| Compound | Space group | Case | Theory | E_surf [J/m²] |
|---|---|---|---|---|
| BaGeF6(11-20) | R-3m | 11.2 Å film | PBE+D3 | 0.4 |